We ran Boltzmann equation in the hybrid HSE06 on CuPbTlSiO$_{4}$ (space group Pc) (remark: relaxed again to a c axis 6% longer than its try's) and found that its HSE06 coherence fraction κ$_{C}$/(κ$_{P}$ + κ$_{C}$) at room temperature is 52 %, its max/min LTC anisotropy at room temperature (DFT-HSE06 + BTE) is 1.84, its lowest directional lattice thermal conductivity at room temperature from the Boltzmann transport equation with HSE06 is 0.31 W/mK, its mean fractional phonon linewidth ⟨Γ/ω⟩ at room temperature from HSE06 is 7.0 % and its direction-averaged lattice thermal conductivity κ$_{lat}$ at room temperature from the HSE06 phonon BTE is 0.47 W/mK.

We ran Boltzmann equation in the hybrid HSE06 on LuAP perovskite and found that its HSE06 coherence fraction κ$_{C}$/(κ$_{P}$ + κ$_{C}$) at room temperature is 5.00 %, its max/min LTC anisotropy at room temperature (DFT-HSE06 + BTE) is 1.13, its lowest directional lattice thermal conductivity at room temperature from the Boltzmann transport equation with HSE06 is 9.79 W/mK, its mean fractional phonon linewidth ⟨Γ/ω⟩ at room temperature from HSE06 is 1.5 % and its direction-averaged lattice thermal conductivity κ$_{lat}$ at room temperature from the HSE06 phonon BTE is 10.61 W/mK. Experimentally, it has a thermal conductivity of 11 W/(m K) (perovskite, 298 K, undoped, average of literature values).

We ran Boltzmann equation in the hybrid HSE06 on CdCu$_{2}$SiTe$_{2}$S$_{2}$ (space group C2) and found that its HSE06 coherence fraction κ$_{C}$/(κ$_{P}$ + κ$_{C}$) at room temperature is 2.00 %, its max/min LTC anisotropy at room temperature (DFT-HSE06 + BTE) is 1.16, its lowest directional lattice thermal conductivity at room temperature from the Boltzmann transport equation with HSE06 is 3.14 W/mK, its mean fractional phonon linewidth ⟨Γ/ω⟩ at room temperature from HSE06 is 3.1 % and its direction-averaged lattice thermal conductivity κ$_{lat}$ at room temperature from the HSE06 phonon BTE is 3.47 W/mK.

We ran Boltzmann equation in the hybrid HSE06 on Ni$_{2}$AgTeO$_{6}$ (space group P1) and found that its HSE06 coherence fraction κ$_{C}$/(κ$_{P}$ + κ$_{C}$) at room temperature is 4.00 % and its mean fractional phonon linewidth ⟨Γ/ω⟩ at room temperature from HSE06 is 2.2 %.